According to OFR2, tetragonal Ga2Co4TaMg [P4/mmm] (+2.25% uniaxial strain along [110]) has a calculated electronic band gap of 0.0 eV.
According to hybrid DFT (HSE06), orthorhombic MoNb2O8 [Cmm2] (-3.6% uniaxial strain along [010]) has a calculated lowest direct bandgap of 3.230 eV, an E_strain of 17.61 meV atom⁻¹ and a uniaxial stress (+ tensile, − compressive) of -10.93 GPa.
According to rev-vdW-DF2, hexagonal Au3Fe2Ge [P6_3/mmc] (on the lattice of Fe2Cu3Ge) has a N(E) within ~0.4 eV of EF of 0.683 states/eV per atom, an electron spin polarization in an energy window around EF of -55.62 % and a largest single-site spin moment (m_max) of 2.427 Bohr magnetons.
At the DFT-PBEsol level, tetragonal In2AuAsS2 [I-4m2] shows a heat of formation of -0.2 eV/atom.
At the PBEsol+SOC level, Ir2Rh3Ag [P3m1] (+1.5% uniaxial strain along [0001]) shows a N(E) within ~0.2 eV of EF of 1.282 states/eV per atom.
At the DFT (r2SCAN) level, monoclinic Ag2CO3 (+1% uniaxial strain along [001]) shows an electron effective mass of 0.73 mₑ.
At the HSE12s+SOC level, orthorhombic ZnAuLa [Pnma] (on the lattice of CaAuZn) shows a N(E) within ~0.4 eV of EF of 0.516 states/eV per atom.
At the hybrid DFT (HSE06) level, tetragonal Zn4FeSc2Ge2 [I4/mmm] shows an average volume per atom of 17 Å³ per atom.
At the hybrid DFT (HSE06) level, orthorhombic MnNiSb2O8 [Cmmm] shows a largest single-site spin moment (m_max) of 2.979 Bohr magnetons.
According to DFT-PBEsol, tetragonal Ir4FeSr2Ge3 [P-4m2] (+1.5% uniaxial strain along [110], other dimensions held) has a net magnetic moment μ of 0.3 μ_B/atom.
At the WC level, CuAg3Zn2Si2S8 [P1] (+2% uniaxial strain along [010]) shows a calculated lowest direct bandgap of 1.375 eV.
At the optB88-vdW level, monoclinic Si2H2Cl4 [P2_1/c] shows a calculated lowest direct bandgap of 4.615 eV.
At the MACE-MPA-0 (machine-learned potential) level, orthorhombic Au3Zr [Pmmn] shows an average volume per atom of 19 Å³ per atom.
At the AM05+U level, monoclinic Zn2GeSn3O6 [Cm] shows an electron effective mass of 0.60 mₑ.
In experiments on B2O3 (P3121), the formation enthalpy is -302 kcal/mol (α, hexagonal, 298 K). At the DFT-PBEsol level, alpha-B2O3 [P3_121] (started as P3121) shows a heat of formation of -2.4 eV/atom.
According to DFT-PBEsol, orthorhombic Ni6PdPt2Mn3 [Pmm2] has a calculated electronic band gap of 0.0 eV.